Simulation summary

Heusler Co2TiGa / r²SCAN / total magnetic moment per atom 0.00 μB/atom; vs measured: saturation moment per atom 0.188 μB (L2_1)
SrZn15S16 in Pc / r2SCANh / total magnetic moment per atom 0.00 μB/atom
Y8(CN2)3N6 in P2_1/m / HSE06 / total magnetic moment per atom 0.00 μB/atom
ScCr5Te9 in P6322 / r2SCAN+rVV10 / total magnetic moment per atom 1.00 μB/atom
CsNaBa2Hg2Te2Se2F2 in C2/m / r²SCAN / total magnetic moment per atom 0.00 μB/atom
Cr-Fe-Pt compound CrFePt2 in P4/mmm / r²SCAN / total magnetic moment per atom 0.00 μB/atom
molybdenum rhenium silicide (Mo5ReSi2) in P4mm / GGA-PBEsol / total magnetic moment per atom 0.00 μB/atom
strontium niobium oxide (Sr2Nb2O7) in Fd-3m / r²SCAN / total magnetic moment per atom 0.00 μB/atom
Sc5Pt26Bi10 in I4 / r²SCAN / total magnetic moment per atom 0.00 μB/atom
Tc3Ge2As in P2_12_12_1 / r2SCAN+rVV10 / total magnetic moment per atom 0.00 μB/atom
cesium magnesium selenide (Cs2MgSe2) in Ibam / r2SCAN+rVV10 / total magnetic moment per atom 0.00 μB/atom
barium aluminum silicide (BaAlSi) in P-6m2 / r²SCAN / total magnetic moment per atom 0.00 μB/atom
perovskite CaSnO3 / HSE06 / total magnetic moment per atom 0.00 μB/atom
Li3AcAs2 in P-3m1 / r²SCAN / total magnetic moment per atom 0.00 μB/atom
scandium aluminum carbide (Sc2Al2C3) in R-3m / r2SCANh / total magnetic moment per atom 0.00 μB/atom
titanium tin oxide (TiSn4O6) in P-42_1c / r²SCAN / total magnetic moment per atom 0.00 μB/atom
Na2GaF5 in Cmcm / r²SCAN / total magnetic moment per atom 0.00 μB/atom
NaCl-type LaTe / r2SCAN+rVV10 / total magnetic moment per atom 0.00 μB/atom
ThZnAsN in P4/nmm / r²SCAN / total magnetic moment per atom 0.00 μB/atom
potassium arsenide (K5As4) in P1 / r2SCAN+rVV10 / total magnetic moment per atom 0.00 μB/atom
palladium lead tin germanide (Pd3PbSnGe) in Pnma / r²SCAN / total magnetic moment per atom 0.00 μB/atom
NaCa6GdF16 in P-6m2 / PBE0 (remark: the magnetic order is undecided) / total magnetic moment per atom 0.29 μB/atom
Ti-Rh-Ga compound TiRh2Ga2 in P-3m1 / r²SCAN / total magnetic moment per atom 0.00 μB/atom
niobium antimonide (NbSb) in P4/n / r²SCAN / total magnetic moment per atom 0.00 μB/atom
cesium potassium gold chloride (Cs4KAu3Cl2) in P4mm / r2SCAN+rVV10 / total magnetic moment per atom 0.00 μB/atom
barium iridium boride (BaIr2B2) in I4/mmm / r2SCAN+rVV10 / total magnetic moment per atom 0.00 μB/atom
Hg2GeSiS4 in I-42m / r2SCAN+rVV10 / total magnetic moment per atom 0.00 μB/atom
molybdenum nitride (Mo3N2) in P6_3/mmc / r²SCAN / total magnetic moment per atom 0.00 μB/atom
strontium palladium hydride (Sr2Pd3H9) in P4/mmm / r²SCAN / total magnetic moment per atom 0.00 μB/atom
cesium silver vanadium sulfide (Cs2AgVS4) in Fddd / r²SCAN / total magnetic moment per atom 0.00 μB/atom
yttrium bismuth oxide (YBiO4) in P2_1/c / HSE06+D3 / total magnetic moment per atom 0.00 μB/atom
KSrB3O6 in C222_1 / r²SCAN / total magnetic moment per atom 0.00 μB/atom